DFT results

With r²SCAN, we obtain for ThCr2Si2-type Ru2BaAs2 a density of states within about 0.2 eV of the Fermi energy of 0.338 states/eV per atom. With PBE+D3, we obtain for SrSbP (P4/nmm) ((001) in-plane biaxial strain of +2.4%) (remark: doubtful: the k-mesh, or the interpolation on it, may be too coarse) a density of states within about 0.2 eV of the Fermi energy of 0.118 states/eV per atom. With revPBE, we obtain for BiHgO2 (P4mm) (external pressure of 8 GPa) a density of states within about 0.2 eV of the Fermi energy of 0.890 states/eV per atom and a ⟨v_F⟩ of 1.890 10⁵ m/s. Calculations on RhMo2 (Fm-3m) with LDA yield a density of states within about 0.2 eV of the Fermi energy of 1.178 states/eV per atom and a ⟨v_F⟩ of 3.549 10⁵ m/s. With SCC-DFTB (tight binding), we obtain for 4H-Ag (P63/mmc) a density of states within about 0.2 eV of the Fermi energy of 0.339 states/eV per atom and a ⟨v_F⟩ of 11.52 10⁵ m/s. With LDA, we obtain for Pd a density of states within about 0.2 eV of the Fermi energy of 2.049 states/eV per atom, a ⟨v_F⟩ of 3.074 10⁵ m/s, an isotropic shear modulus μ (Hill approximation) of 58.80 GPa, an E_Hill of 162.4 GPa, a C11 of 271.9 GPa and a C12 of 204.3 GPa. When Pd (Fm-3m) is measured, the shear modulus is 48.1 GPa (293 K), the Young's modulus is 123 GPa (fcc), the C11 is 222.13 GPa (single crystal, 293 K, ultrasonic) and the C12 is 171 GPa (fcc, single crystal). With PBE, we obtain for orthorhombic NiSi (Pnma) ((001) in-plane biaxial strain of +1.5%) a density of states within about 0.2 eV of the Fermi energy of 0.254 states/eV per atom. Calculations on AlWZr2N4 (Cm) with r²SCAN (remark: doubtful: the average over energy may be far from the value at the Fermi level itself, and can even change the other way) yield a density of states within about 0.2 eV of the Fermi energy of 0.258 states/eV per atom. Calculations on Ga4NAs3 (Cmmm) with LDA yield a density of states within about 0.2 eV of the Fermi energy of 0.393 states/eV per atom. Calculations on a sheet of TaWSe2S2 with PBEsol yield a density of states within about 0.2 eV of the Fermi energy of 0.506 states/eV per atom. Calculations on ordered Si0.5Sn0.5 (Pm-3m) with PBE (remark: doubtful) yield a density of states within about 0.2 eV of the Fermi energy of 0.550 states/eV per atom. With PBE, we obtain for AlNi6Co (P4/mmm) a density of states within about 0.2 eV of the Fermi energy of 1.302 states/eV per atom, a spin polarization P close to the Fermi level of -68.95 % and a maximum spin magnetic moment on a single atom of 1.863 μ_B. Calculations on L12 Ni3Fe (Pm-3m) (+2.4% biaxial strain in the (110) plane) with PBE yield a density of states within about 0.2 eV of the Fermi energy of 0.738 states/eV per atom, a ⟨v_F⟩ of 3.222 10⁵ m/s, a spin polarization P close to the Fermi level of -59.36 % and a maximum spin magnetic moment on a single atom of 2.895 μ_B. In experiments on unstrained Ni3Fe (Cu3Au type, Pm-3m), the ordered moment is 2.97 μB (for Fe, ordered, neutron diffraction). With PBE, we obtain for Hf2NbN2 (R3m) a density of states within about 0.2 eV of the Fermi energy of 0.371 states/eV per atom. With PBE, we obtain for PbSi2 (C2/m) (at the lattice parameters of SnSi2) (remark: doubtful) a density of states within about 0.2 eV of the Fermi energy of 0.067 states/eV per atom. Calculations on BiCuO2 (P4mm) with r2SCAN+D4 yield a density of states within about 0.2 eV of the Fermi energy of 0.174 states/eV per atom and a ⟨v_F⟩ of 5.275 10⁵ m/s. With revTPSS, we obtain for TiSSe (P-3m1) (+2% strain applied along the [1-100] axis) a density of states within about 0.2 eV of the Fermi energy of 0.255 states/eV per atom. With PBEsol, we obtain for Cu (Fm-3m) a density of states within about 0.2 eV of the Fermi energy of 0.298 states/eV per atom, a ⟨v_F⟩ of 10.92 10⁵ m/s, an isotropic shear modulus μ (Hill approximation) of 58.29 GPa, an E_Hill of 156.4 GPa, a C11 of 204.5 GPa and a C12 of 145.0 GPa. As measured, it has a shear modulus of 46.4 GPa (polycrystal, 293 K, annealed electrolytic copper), a Young's modulus of 125 GPa (fcc, 298 K), a C11 of 170 GPa (fcc, single crystal, 298 K) and a C12 of 123 GPa (fcc, single crystal, 298 K). Calculations on Hf2ZrNiSi4 (Pm) (-1% uniaxial strain along [010]) with optB88-vdW yield a density of states within about 0.2 eV of the Fermi energy of 0.552 states/eV per atom. With PBE, we obtain for rhombohedral GeSb2Te4 (shear strain of +5.4% between the [11-20] and [1-100] directions) a density of states within about 0.2 eV of the Fermi energy of 0.380 states/eV per atom, a strain energy E_s of 4.417 meV/atom and a shear stress of 0.758 GPa. Calculations on HfWO4 (P4/mmm) (+0.75% uniaxial strain along [001]) with SCAN yield a density of states within about 0.2 eV of the Fermi energy of 0.667 states/eV per atom. With AM05, we obtain for NaCl-type VH a density of states within about 0.2 eV of the Fermi energy of 0.765 states/eV per atom and a ⟨v_F⟩ of 3.120 10⁵ m/s. Calculations on Bi2Ag2Au (Cmce) ((100) in-plane biaxial strain of +2.4%) with r²SCAN (remark: doubtful) yield a density of states within about 0.2 eV of the Fermi energy of 0.405 states/eV per atom. With PBEsol, we obtain for SnFe3Mn3Ge (P-6m2) (external pressure of 2.5 GPa) a density of states within about 0.2 eV of the Fermi energy of 0.809 states/eV per atom, a spin polarization P close to the Fermi level of 22.95 % and a maximum spin magnetic moment on a single atom of 1.733 μ_B.